Calculated properties

- Er3InO (space group Pm-3m, #221): WC (remark: doubtful: differences from other cells or methods may come from unequal k-meshes, smearings or other settings) DOS within ~0.2 eV of E$_{F}$ 9.552 states/eV per atom, spin polarization around the Fermi energy -98.35 %
- W7Cu (space group C2/m), on the lattice of W7Ag: HISS DOS within ~0.2 eV of E$_{F}$ 0.290 states/eV per atom
- Sr3CaCu2 (space group P4/mmm): WC DOS within ~0.2 eV of E$_{F}$ 0.904 states/eV per atom
- ScS (space group P6$_{3}$/mmc): DFT-HSE06 DOS within ~0.2 eV of E$_{F}$ 0.376 states/eV per atom, Fermi velocity averaged over the Fermi surface 5.988 10⁵ m/s
- Al$_{4}$SrBa (space group Imm2): WC DOS within ~0.2 eV of E$_{F}$ 0.187 states/eV per atom
- BaMg4Ga2Sn (space group P4/mmm): DFT-r2SCAN DOS within ~0.2 eV of E$_{F}$ 0.323 states/eV per atom
- TiZr2Si2 (space group P4/mbm): DFT-r2SCAN DOS within ~0.2 eV of E$_{F}$ 0.930 states/eV per atom
- GaCuLu (space group P6$_{3}$/mmc): DFT-r2SCAN DOS within ~0.2 eV of E$_{F}$ 0.451 states/eV per atom, Drude ħω_p (rms average over x, y and z) 5.604 eV, ħω_p,ab 4.507 eV, bare c-axis plasma frequency ω$_{p}$,c 7.319 eV, directionally averaged resistivity–mean free path product 11.60 10⁻¹⁶ Ω m², basal-plane resistivity scaling figure of merit (ρ$_{0λ}$) 17.75 10⁻¹⁶ Ω m²